Computed values

We ran PBE+D3(BJ) on ordered AlP0.2As0.6Sb0.2 (space group Cm) (remark: doubtful) and found that its electron band mass is 0.36 m0.
When MgGeO3 (space group C2/m) (+1.5% uniaxial strain along [100]) is calculated with PBE, the electron band mass is 0.34 m0.
We ran PBEsol on paraelectric SrBi2Ta2O9 (space group I4/mmm) (at 2 GPa) and found that its electron band mass is 0.41 m0.
When NaCuO (space group I4/mmm) (-3% biaxial strain in the (100) plane) is calculated with PBEsol+U, the electron band mass is 0.62 m0.